Computed values

hexagonal boron nitride, carbon-vacancy pair (CB–VB), at the measured lattice, charge 0, spin 1, about Cs symmetry, nucleus: N with 1 C at 1.30 Å and 1 B at 1.45 Å, 2.77 Å from the atom with the most spin; hybrid DFT (HSE06) (remark: not fully relaxed); ¹⁴N isotropic hyperfine coupling constant 37.6 MHz; ¹⁴N anisotropic hyperfine constant b (A∥ = a + 2b) 5.53 MHz; e²Qq/h (¹⁴N) -2.46 MHz; EFG asymmetry (V_xx − V_yy)/V_zz 0.12; ∫(ρ↑ − ρ↓) dV over the atom's Voronoi cell 0.217 electrons; local s-channel spin population (PAW-sphere projection) 0.027 electrons
aluminum nitride (AlN), zinc-zinc pair (ZnAl–ZnAl), charge 0, spin 1, about Cs symmetry, nucleus: N with 3 Al at 1.85 to 1.89 Å and 1 Zn at 1.97 Å, 3.24 Å from the atom with the most spin, mean of 2 alike; r2SCAN on HSE06 geometries (remark: sensitive to the k-mesh; in a test radical the isotropic part was over 25% off the all-electron value); ¹⁴N isotropic hyperfine coupling constant 2.25 MHz; ¹⁴N anisotropic hyperfine constant b (A∥ = a + 2b) 1.80 MHz
gallium nitride (GaN), ruthenium substituting for gallium (RuGa), charge +2, spin 1/2, about Cs symmetry, nucleus: N with 1 Ru at 1.93 Å and 3 Ga at 2.02 to 2.03 Å, 1.93 Å from the atom with the most spin; DD-PBE0 on HSE06 geometries; ¹⁴N isotropic hyperfine coupling constant 0.51 MHz; ¹⁴N anisotropic hyperfine constant b (A∥ = a + 2b) 4.15 MHz; e²Qq/h (¹⁴N) 1.63 MHz; ∫(ρ↑ − ρ↓) dV over the atom's Voronoi cell 0.060 electrons